DFT results

formula	system	functional	result
two-atom system of uncharged N and Hg in free space	energetically lowest electronic state obtained	scalar-relativistic r2SCAN	energy of the next electron configuration found above the lowest (0.5 Å apart) 0.49 eV; energy of the next electron configuration found above the lowest (1.6 Å apart) 0.61 eV; energy of the next electron configuration found above the lowest (1.8 Å apart) 0.20 eV; energy of the next electron configuration found above the lowest (2 Å apart) 0.86 eV
an isolated pair of neutral Pd and Au atoms	lowest electronic state found	scalar-relativistic r2SCAN	energy of the next electron configuration found above the lowest (2 Å apart) 0.37 eV; energy of the next electron configuration found above the lowest (2.2 Å apart) 0.33 eV; energy of the next electron configuration found above the lowest (2.4 Å apart) 0.31 eV
two-atom system of uncharged Ne and Ta in free space	energetically lowest electronic state obtained	scalar-relativistic r2SCAN	energy of the next electron configuration found above the lowest (0.25 Å apart) 0.86 eV; energy of the next electron configuration found above the lowest (0.3 Å apart) 0.43 eV; energy of the next electron configuration found above the lowest (0.35 Å apart) 0.20 eV; energy of the next electron configuration found above the lowest (0.4 Å apart) 0.22 eV; energy of the next electron configuration found above the lowest (0.45 Å apart) 0.25 eV; energy of the next electron configuration found above the lowest (0.5 Å apart) 0.34 eV
two-atom system of uncharged F and Fe in free space	energetically lowest electronic state obtained	scalar-relativistic r2SCAN	energy of the next electron configuration found above the lowest (0.15 Å apart) 0.78 eV; energy of the next electron configuration found above the lowest (0.2 Å apart) 0.94 eV; energy of the next electron configuration found above the lowest (0.3 Å apart) 0.84 eV; energy of the next electron configuration found above the lowest (0.4 Å apart) 0.30 eV; energy of the next electron configuration found above the lowest (0.45 Å apart) 0.61 eV; energy of the next electron configuration found above the lowest (0.5 Å apart) 0.82 eV
an isolated pair of neutral Co atoms	lowest electronic state found	scalar-relativistic r2SCAN	energy of the next electron configuration found above the lowest (0.25 Å apart) 0.12 eV; energy of the next electron configuration found above the lowest (0.3 Å apart) 0.09 eV; energy of the next electron configuration found above the lowest (0.35 Å apart) 0.26 eV; energy of the next electron configuration found above the lowest (0.45 Å apart) 0.26 eV; energy of the next electron configuration found above the lowest (0.5 Å apart) 0.33 eV; energy of the next electron configuration found above the lowest (0.6 Å apart) 0.42 eV
two-atom system of uncharged Cr and Bi in free space	energetically lowest electronic state obtained	scalar-relativistic r2SCAN	energy of the next electron configuration found above the lowest (2.2 Å apart) 0.88 eV; energy of the next electron configuration found above the lowest (2.4 Å apart) 0.69 eV
two-atom system of uncharged Lu and Au in free space	energetically lowest electronic state obtained	scalar-relativistic r2SCAN	energy of the next electron configuration found above the lowest (0.45 Å apart) 0.40 eV; energy of the next electron configuration found above the lowest (0.5 Å apart) 0.79 eV; energy of the next electron configuration found above the lowest (0.6 Å apart) 0.01 eV; energy of the next electron configuration found above the lowest (0.8 Å apart) 0.78 eV; energy of the next electron configuration found above the lowest (1.1 Å apart) 0.86 eV; energy of the next electron configuration found above the lowest (1.2 Å apart) 0.52 eV
two-atom system of uncharged Na and Zr in free space	energetically lowest electronic state obtained	scalar-relativistic r2SCAN	energy of the next electron configuration found above the lowest (0.2 Å apart) 0.73 eV; energy of the next electron configuration found above the lowest (0.25 Å apart) 0.25 eV; energy of the next electron configuration found above the lowest (0.3 Å apart) 0.87 eV; energy of the next electron configuration found above the lowest (0.35 Å apart) 0.74 eV; energy of the next electron configuration found above the lowest (0.4 Å apart) 0.41 eV; energy of the next electron configuration found above the lowest (0.45 Å apart) 0.16 eV
two-atom system of uncharged Al and Ru in free space	energetically lowest electronic state obtained	scalar-relativistic r2SCAN	energy of the next electron configuration found above the lowest (0.7 Å apart) 0.63 eV; energy of the next electron configuration found above the lowest (0.8 Å apart) 0.71 eV; energy of the next electron configuration found above the lowest (0.9 Å apart) 0.15 eV; energy of the next electron configuration found above the lowest (1 Å apart) 0.87 eV; energy of the next electron configuration found above the lowest (1.3 Å apart) 0.20 eV; energy of the next electron configuration found above the lowest (1.4 Å apart) 0.47 eV
two-atom system of uncharged Tc and Ag in free space	energetically lowest electronic state obtained	scalar-relativistic r2SCAN	energy of the next electron configuration found above the lowest (1.5 Å apart) 0.16 eV; energy of the next electron configuration found above the lowest (1.6 Å apart) 0.65 eV; energy of the next electron configuration found above the lowest (1.8 Å apart) 0.11 eV; energy of the next electron configuration found above the lowest (2 Å apart) 0.11 eV; energy of the next electron configuration found above the lowest (2.2 Å apart) 0.09 eV; energy of the next electron configuration found above the lowest (2.4 Å apart) 0.05 eV
two-atom system of uncharged Li and Ga in free space	energetically lowest electronic state obtained	scalar-relativistic r2SCAN	energy of the next electron configuration found above the lowest (2 Å apart) 0.23 eV; energy of the next electron configuration found above the lowest (2.2 Å apart) 0.52 eV
an isolated pair of neutral Mg and As atoms	lowest electronic state found	scalar-relativistic r2SCAN	energy of the next electron configuration found above the lowest (2 Å apart) 0.68 eV; energy of the next electron configuration found above the lowest (2.2 Å apart) 0.19 eV; energy of the next electron configuration found above the lowest (2.4 Å apart) 0.18 eV
two-atom system of uncharged Al and Sn in free space	energetically lowest electronic state obtained	scalar-relativistic r2SCAN	energy of the next electron configuration found above the lowest (2.2 Å apart) 0.38 eV; energy of the next electron configuration found above the lowest (2.4 Å apart) 0.77 eV
two-atom system of uncharged Ar and La in free space	energetically lowest electronic state obtained	scalar-relativistic r2SCAN	energy of the next electron configuration found above the lowest (0.25 Å apart) 0.66 eV; energy of the next electron configuration found above the lowest (0.3 Å apart) 0.75 eV; energy of the next electron configuration found above the lowest (0.35 Å apart) 0.94 eV; energy of the next electron configuration found above the lowest (0.4 Å apart) 0.81 eV; energy of the next electron configuration found above the lowest (0.5 Å apart) 0.36 eV; energy of the next electron configuration found above the lowest (0.6 Å apart) 0.99 eV
two-atom system of uncharged Cl and Nb in free space	energetically lowest electronic state obtained	scalar-relativistic r2SCAN	energy of the next electron configuration found above the lowest (0.8 Å apart) 0.86 eV; energy of the next electron configuration found above the lowest (0.9 Å apart) 0.38 eV; energy of the next electron configuration found above the lowest (1 Å apart) 0.46 eV; energy of the next electron configuration found above the lowest (1.1 Å apart) 0.01 eV; energy of the next electron configuration found above the lowest (1.2 Å apart) 0.05 eV; energy of the next electron configuration found above the lowest (1.3 Å apart) 0.40 eV
an isolated pair of neutral Cd and Au atoms	lowest electronic state found	scalar-relativistic r2SCAN	energy of the next electron configuration found above the lowest (1.4 Å apart) 0.24 eV; energy of the next electron configuration found above the lowest (1.5 Å apart) 0.96 eV